Computed values

Task: estimate the DFT-PBEsol result for Zr3NbSb2As2 (P-6m2).
Answer: electronic density of states near the Fermi level (within about 0.4 eV) 0.418 states/eV per atom